Task: estimate the r²SCAN result for Ni3AuN [Pm-3m].
Answer: electric field gradient Vzz at Ni 6.90 ×10²¹ V/m², EFG asymmetry (Ni) 0.00, magnitude of CQ(Ni) 27.0 MHz, highest ν_NQR(Ni) 13.5 MHz, electric field gradient Vzz at Au 0.00 ×10²¹ V/m² and electric field gradient Vzz at N 0.00 ×10²¹ V/m²

Task: estimate the r2SCAN+rVV10 result for DySBr [#59].
Answer: shear modulus of elasticity 17.9 GPa, Young's modulus 44.0 GPa, Poisson's ratio ν 0.22, density ρ 5.26 g cm⁻³, bulk modulus 17.7 GPa and universal anisotropy index A^U 3.4
In experiments on it, the density is 5.24 g/cm³ (FeOCl type, X-ray density).

Q: What does r²SCAN give for ScPd2Al3 [P6/mmm]?
A: The plasma frequency is 5.08 eV, the vF,rms is 6.58 ×10⁵ m/s, the λ × ρ0 is 13.7 ×10⁻¹⁶ Ω m², the ħω_p,min is 4.78 eV, the ωp,max is 5.62 eV and the best-axis ρλ is 12.2 ×10⁻¹⁶ Ω m².

Q: What does r²SCAN give for Au2IrY3 [#123]?
A: The volume is 22.0 Å^3/atom.

Task: estimate the r²SCAN result for BiPt10La [#47].
Answer: ΔEf -0.41 eV/atom

Q: What does r²SCAN give for Sn2InCu2 [#15]?
A: The 3d orbital population per Cu atom (occupied states) is 9.7, the centre of gravity of the occupied Cu 3d states with respect to the Fermi energy is -3.68 eV, the 5s orbital population per In atom (occupied states) is 1.4, the centre of gravity of the occupied In 5s states with respect to the Fermi energy is -5.06 eV, the 5p orbital population per In atom (occupied states) is 2.0 and the centre of gravity of the occupied In 5p states with respect to the Fermi energy is -3.42 eV.

Q: What does r2SCAN+rVV10 shifted to the HSE06 gap give for wurtzite zinc polonide?
A: The ordinary index no at 589 nm (E ⊥ c) is 3.42 and the RI at 589 nm (along c) is 3.39.

Task: estimate the r²SCAN result for sodium iodate [#62].
Answer: average Bader volume of Na 8.2 Å³, average Bader volume of I 17.1 Å³ and average Bader volume of O 16.2 Å³

Task: estimate the r²SCAN result for Y6Au2N [P21/c].
Answer: Y 4d PDOS at EF (states/eV/Y atom) 0.81, Au 5d PDOS at EF (states/eV/Au atom) 0.062 and N 2p PDOS at EF (states/eV/N atom) 0.053

Task: estimate the r²SCAN result for Sn2Hg2Sr [#12].
Answer: reflectance at a wavelength of 450 nm 62 %, reflectance at a wavelength of 550 nm 59 %, reflectance at a wavelength of 633 nm 61 % and reflectance at a wavelength of 650 nm 61 %

Task: estimate the r²SCAN result for Ir2HfCa [#123].
Answer: bare conduction-electron plasma energy Ep 5.41 eV, lowest bare plasma energy over all polarisations 5.03 eV, lowest plasmon frequency 12.47 eV, plasmonic figure of merit −ε′/ε″ at 633 nm 0.51, αs (opaque sample) 39 % and visible light transmission (VLT) through a 10 nm film 38 %

Task: estimate the r²SCAN result for Zn5AgPd4 [#123].
Answer: average partial charge on palladium by Bader partitioning -0.48 e, average partial charge on silver by Bader partitioning -0.25 e and average partial charge on zinc by Bader partitioning 0.43 e

Q: What does r2SCAN+rVV10 shifted to the HSE06 gap give for TmCsS2 [#194]?
A: The long-wavelength refractive index is 2.18, the ε∞ is 4.73, the index of refraction at 589 nm is 2.27, the zero-frequency electronic birefringence Δn(0) is 0.041, the optical anisotropy Δn (589 nm) is 0.050 and the Vd is 17.

Task: estimate the r²SCAN result for Ga3CoTi2 [#194].
Answer: plasma frequency 2.54 eV, vF,rms 3.04 ×10⁵ m/s, λ × ρ0 24.1 ×10⁻¹⁶ Ω m², ħω_p,min 2.47 eV, ωp,max 2.66 eV and best-axis ρλ 22.8 ×10⁻¹⁶ Ω m²

Task: estimate the r²SCAN result for Ga2In4Ca [#125].
Answer: volume 24.6 Å^3/atom

Task: estimate the r²SCAN result for VCrFe2 [Cmm2].
Answer: electric field gradient Vzz at V 1.93 ×10²¹ V/m², EFG asymmetry (V) 0.03, magnitude of CQ(V) 2.43 MHz, highest ν_NQR(V) 0.521 MHz, electric field gradient Vzz at Cr -0.55 ×10²¹ V/m² and EFG asymmetry (Cr) 0.53